First-principles data

compound, system, functional, remark, result
H interstitial near the amorphous Al2O3/amorphous InGa3Zn2O8 interface, "site in a-InGa3Zn2O8 at 0.6 Å from interface no. 1, bound to 1 O in the +1 state and to 1 Zn in the -1 state", HSE06, one site in one model; this method missed its lab check, "Fermi contact coupling of 1H at the atom carrying the most spin, charge state 0 1176.6 MHz"
TiCl4 on unpassivated TiC(100), "molecular adsorbate, areal density 0.82 nm⁻²", r²SCAN+rVV10, -, Bader net charge on the adsorbed molecule or its fragments -0.67 e; ΔWF on adsorption 0.68 eV
the gas-phase ion-pair formation e⁻ + YOCl → YO⁺ + Cl⁻ + e⁻, -, PBE0-D3(BJ)//ωB97X-D3(BJ), not checked against measurements, thermodynamic threshold (T = 0 K) 7.25 eV
hydroxylated (0001) surface of α-Al2O3 with a bridging OH density of 15.3 nm⁻², "C atom (in C12H27HfO3; bonded to 3 H and C; one of 9 alike) of the adsorbed product of the step O-H* + Hf(OtBu)4 → O-Hf(OtBu)3* + tBuOH, θ = 0.73 nm⁻²", r²SCAN ΔSCF on r²SCAN+rVV10 geometries, not checked against measurements; the product may have lower forms, core-level C 1s binding-energy shift (relative to C bonded to 3 H and C in gaseous Hf(OtBu)4) -1.33 eV; initial-state part of the C 1s shift (relative to C bonded to 3 H and C in gaseous Hf(OtBu)4) -0.52 eV; final-state (screening) part of the C 1s shift (relative to C bonded to 3 H and C in gaseous Hf(OtBu)4) -0.81 eV